DFT results

## gas-phase reaction Ti(NMe2)3(iPr-amd) → Ti(NMe2)3 + iPr-amd, iPr-amd: N,N'-diisopropylacetamidinato
PBE0-D3(BJ) results
remark: not checked against measurements
bond dissociation enthalpy at 298 K: 366.6 kJ mol⁻¹
ΔrS(298 K, 1 bar): 232 J/(mol K)

## gas-phase reaction CuCl(CNMe) → CuCl + CNMe, CNMe: methyl isocyanide
PBE0-D3(BJ) results
remark: this method missed its lab check
bond dissociation enthalpy at 298 K: 221.0 kJ mol⁻¹
ΔrS(298 K, 1 bar): 148 J/(mol K)

## gas-phase reaction NbI3 → NbI2 + I
PBE0-D3(BJ) results
remark: not checked against measurements
bond dissociation enthalpy at 298 K: 284.0 kJ mol⁻¹
ΔrS(298 K, 1 bar): 120 J/(mol K)

## gas-phase reaction As(OH) → As + OH
r2SCAN-D4//PBE0-D3(BJ) results
remark: not checked against measurements
bond dissociation enthalpy at 298 K: 318.3 kJ mol⁻¹

## gas-phase reaction SnF → Sn + F
ωB97M(2)//PBE0-D3(BJ) results
remark: spin-orbit coupling is treated only roughly
bond dissociation enthalpy at 298 K: 464.6 kJ mol⁻¹

## gas-phase reaction As(OSiMe3)3 → As(OSiMe3)2 + OSiMe3
ωB97M(2)//PBE0-D3(BJ) results
remark: not checked against measurements
bond dissociation enthalpy at 298 K: 406.7 kJ mol⁻¹

## gas-phase reaction BCl2(OtBu) → BCl(OtBu) + Cl
ωB97M-V//PBE0-D3(BJ) results
remark: not checked against measurements
bond dissociation enthalpy at 298 K: 502.7 kJ mol⁻¹
reaction free energy at 298 K and 1 bar: 458 kJ mol⁻¹
reaction free energy at 500 K and 1 bar: 428 kJ mol⁻¹
reaction free energy at 700 K and 1 bar: 397 kJ mol⁻¹

## gas-phase reaction Ga(guan) → Ga + guan, guan: N,N'-diisopropyl-2-dimethylamidoguanidinato
PBE0-D3(BJ) results
remark: not checked against measurements
bond dissociation enthalpy at 298 K: 351.7 kJ mol⁻¹
ΔrS(298 K, 1 bar): 139 J/(mol K)

## the gas-phase reaction MoI2 → MoI + I
ωB97M(2)//PBE0-D3(BJ) results
bond dissociation enthalpy at 298 K: 254.9 kJ mol⁻¹

## gas-phase reaction GeCl2 → GeCl + Cl
r2SCAN-D4//PBE0-D3(BJ) results
bond dissociation enthalpy at 298 K: 401.0 kJ mol⁻¹

## gas-phase reaction Bi(iPr)3 → Bi(iPr)2 + iPr
PBE0-D3(BJ) results
remark: not checked against measurements
bond dissociation enthalpy at 298 K: 177.3 kJ mol⁻¹
ΔrS(298 K, 1 bar): 200 J/(mol K)

## gas-phase reaction ZnH(NHtBu) → ZnH + NHtBu
PBE0-D3(BJ) results
remark: not checked against measurements
bond dissociation enthalpy at 298 K: 313.3 kJ mol⁻¹
ΔrS(298 K, 1 bar): 157 J/(mol K)